formula, symmetry, system, method, remark, result
MoPd3Si5, P3m1, -, HSE06, doubtful: it includes the strain energy of another functional's geometry, E_f -0.13 eV per atom
CoNi6PtSi8, Pm, -, PET-OMat-S (machine-learned potential), -, mean atomic volume 12.5 Å^3/atom
BaLi4P2, Cmmm, -, LDA, -, E_f -0.70 eV per atom
BGaZr2, R-3m, -, RPA@r²SCAN, -, E_f -0.51 eV per atom
AsW, Pnma, -, HSE06, -, mean atomic volume 16.0 Å^3/atom
CoHfSi2Zr, C2/m, -, LAK, -, "near-Fermi-level density of states (DOS, window half-width ≈ 0.2 eV) 0.621 states/eV per atom"
Co3La2MnP4, P-4m2, -, SCAN+rVV10, -, E_f -0.92 eV per atom
Ba3FeNb2O9, P-3m1, -, HSE06, -, largest atomic spin magnetic moment 3.630 Bohr magnetons
Al4AsInN4, I-4, -, PET-OMAD-S+D3(BJ) (machine-learned potential), without LO-TO splitting, top zone-centre optical mode 673 cm^-1
AuCuLaSn2, I-4m2, in the LaCuAuGe2 lattice, PBEsol, -, theoretical energy gap 0.00 eV
PtPd2Al, Fmmm, -, MACE-MPA-0 (machine-learned potential), -, shear modulus (VRH average) 51.89 GPa; modulus of elasticity (Hill average) 140.9 GPa; isotropic Poisson ratio (VRH) 0.358; polycrystalline longitudinal sound velocity 4.431 km/s; transverse sound velocity v_t of the polycrystalline aggregate 2.085 km/s; Debye temperature (elastic) 282.5 K
ordered Ir2Mg0.5Zn0.5Ti, I4/mmm, -, PET-MAD-S 1.6 (machine-learned potential), -, bulk modulus B_0 207 GPa
GeMnZr, I4/mmm, uniaxial [001] strain of +2.25%, PBEsol, -, E(ε) − E(0) 5.057 meV/atom; uniaxial stress σ (positive in tension) 4.569 GPa
FeGa3Ge2Sc3, P-62m, -, PBEsol, -, mean atomic volume 16.6 Å^3/atom
CO2-III, Cmce, -, LDA, -, theoretical energy gap 6.15 eV
BaF6Mo, R-3, -, PBEsol, -, E_f -3.01 eV per atom